DFT results

Crystal & System & Functional & Shortest S-Ti distance from the solute [Å] & Shortest S-Si distance from the solute [Å] & Bader charge of the S solute [e] & Voronoi volume of the S solute [Å³] \\
\hline
Si-site S at the (101) twin boundary in the C54 phase of TiSi$_2$ & most stable site, one solute atom per 0.80 nm², with a the shortest axis and c the longest & r2SCAN & 2.44 & 2.67 & -1.17 & 14.1 \\